Within r²SCAN, the (11-20) surface of Eu2H3Br (P-3m1) (5.9 Å film) is found to have an ionization potential (IP) of 1.88 eV. Within r²SCAN, La2Ni3AgSi4 (P-4m2) is found to have an a-axis length of 4.141 angstrom and a c of 9.865 angstrom. Within HSE, a V(Cl)× center in elpasolite Cs2NaSbCl6 (simulation box of 40 atoms) is found to have a calculated widest DOS gap near the Fermi level E$_{F}$ of 1.775 eV, a calculated energy separation between the highest filled and lowest empty states of 1.775 eV, a cell spin magnetic moment of 1 μ_B and a max. atomic spin moment m$_{s}$ of 0.401 μ_B. Within HSE, trirutile-type MgBi$_{2}$O$_{6}$ (001) (14.7 Å film) is found to have a surface energy per unit area of 1.54 J/m2. Within GGA-PBEsol, EuHg$_{3}$ (0001) (P6$_{3}$/mmc) (5.0 Å film) (remark: not the ground state) is found to have a DOS within ~0.2 eV of E$_{F}$ of 0.846 states/eV per atom and a max. atomic spin moment m$_{s}$ of 6.928 μ_B. Within r2SCAN+rVV10, Co-site Pd ($\mathrm{Pd_{Co}}$) (site 4 of 7) in Co$_{7}$NiCu$_{4}$ (P3m1) (4.76% Pd) is found to have a DOS within ~0.4 eV of E$_{F}$ of 0.663 states/eV per atom, a spin polarization near E$_{F}$ of -52.75 %, a cell spin magnetic moment of 36.29 μ_B and a max. atomic spin moment m$_{s}$ of 1.882 μ_B. Within EAM (force field), the (001) surface of FePd5Cu6 (Immm) (11.5 Å film) is found to have a surface energy per unit area of 1.62 J/m2. Within LDA+U, Li$_{3}$SmBi$_{2}$ (10$\bar{1}$0) (P$\bar{3}$m1) (4.1 Å film) is found to have a WF of 3.43 eV. Within GGA-PBEsol, B-site Ge ($\mathrm{Ge_{B}}$) (site 2 of 4) in B$_{3}$P$_{2}$As (Pmm2) (1 in 12) is found to have a substitution energy E$_{sub}$ of 2.49 eV. Ti-site Hf ($\mathrm{Hf_{Ti}}$) (3-fold site) in Ti$_{3}$C$_{2}$Si MAX phase (1 in 24) was studied in r2SCAN+SOC, where its DOS within ~0.4 eV of E$_{F}$ equals 0.299 states/eV per atom. Within optB88-vdW, MgZnSe$_{2}$ (Pna2$_{1}$) is found to have an electron band mass of 0.15 mₑ. Within GGA-PBEsol, Ti$_{2}$PdCu$_{2}$Zn$_{2}$ (10$\bar{1}$1) (R$\bar{3}$m) (7.2 Å film) is found to have a calculated E$_{gap}$ of 0.00 eV. Mg$_{2}$Zn$_{3}$SSe$_{4}$ (100) (Imm2) (8.0 Å film) was studied in GAM, where its CBM depth below vacuum equals 3.54 eV. The (001) surface of ZrTiGe (I4/mmm) (14.8 Å film) was studied in GGA-PBEsol, where its DOS within ~0.2 eV of E$_{F}$ equals 1.114 states/eV per atom. Within SevenNet-l3i5 (machine-learned potential), BaSrO$_{4}$ (Pmmm) is found to have an enthalpy of mixing ΔH$_{mix}$ from the Immm end members SrO$_{2}$ and BaO$_{2}$ of 33.77 meV per atom. Within DFT-LDA, ZrBi (P4/nmm) (remark: doubtful: it includes the strain energy of another functional's geometry) is found to have a formation energy of -0.42 eV per atom. Within PET-OMat-S (machine-learned potential), a neutral Sc vacancy ($\mathrm{V_{Sc}}$) (site 3 of 3) in Sc$_{5}$Ag$_{4}$In (P4/mmm) (40-atom cell, from the pure elements) is found to have a ΔE$_{f}$ of 1.42 eV. Within r2SCAN+rVV10, Mg$_{2}$MnBr$_{6}$ (P$\bar{3}$1m) (remark: doubtful) is found to have a directional harmonic mean hole mass ⟨1/m$_{h}$*⟩⁻¹ of 1.275 mₑ. ScHfIrPd (110) (F$\bar{4}$3m) (4.6 Å film) was studied in r2SCAN+SOC, where its DOS within ~0.2 eV of E$_{F}$ equals 0.717 states/eV per atom. LuBiO$_{3}$ (Pnma) was studied in GAM (remark: doubtful: it includes the strain energy of another functional's geometry), where its formation energy equals -2.08 eV per atom. A neutral Sr interstitial in SrMg2Sn2 (P4/nmm) (30-atom cell, from the pure elements) was studied in SG4 (remark: doubtful: it includes the strain energy of another functional's geometry), where its ΔE$_{f}$ equals 1.61 eV. W$_{4}$Cr$_{9}$ (R$\bar{3}$m) was studied in GGA-PBEsol, where its V/N equals 12.7 Å3/atom. Nb$_{2}$Pt$_{3}$S$_{6}$Se$_{4}$ (P3m1) was studied in DFT-LDA, where its DOS within ~0.4 eV of E$_{F}$ equals 0.316 states/eV per atom. A neutral P vacancy ($\mathrm{V_{P}}$) (site 1 of 3) in La$_{2}$Ir$_{3}$NiP$_{4}$ (P$\bar{4}$m2) (40-atom cell, from the pure elements) was studied in r2SCAN+SOC, where its ΔE$_{f}$ equals 2.19 eV.